DFT results

When the (112) facet of AgGaGeO4 [I-4] (outermost layer a half layer of O, subsurface AgGaGe, from the bulk band edges) is calculated with HSE06, the E_vac − E_VBM is 7.35 eV.
We ran r2SCAN+rVV10 on the (010) surface of SnGe3Te4 [Pmn21] (ending in 2 Ge over SnTe4, from the bulk band edges) and found that its E_vac − E_VBM is 4.30 eV.